Simulation summary

isolated slab with 5 metal-atom layers built from bulk non-polar Pbcn HfO2 in the (111) orientation, H2O adsorbed on both surfaces at 2 per 48 Å² each, indexed to lattice parameters 4.9, 5.7 and 5.2 Å / LDA on r2SCAN+rVV10 geometries (remark: the same calculation in r2SCAN+rVV10 missed its lab check; it may have no barrier to the lower form; only metastable) / surface energy (mean of both faces, relative to the crystal and free H2O at 0 K) 0.08 J/m2
slab model of the tetragonal Hf0.5Zr0.5O2 (001) surface (P42/nmc, free-standing, 8 cation layers), indices in the a, b, c = 3.6, 3.6, 5.2 Å setting, Hf/Zr alternating plane by plane, after adsorption of 2 H2O per side per 26 Å² cell / HSE06 on r2SCAN+rVV10 geometries (remark: the same calculation in r2SCAN+rVV10 missed its lab check; it may have no barrier to the lower form; only metastable) / surface energy (mean of both faces, relative to the crystal and free H2O at 0 K) 0.12 J/m2 / energy change from the bare film (per H2O taken up, negative if favorable) -0.948 eV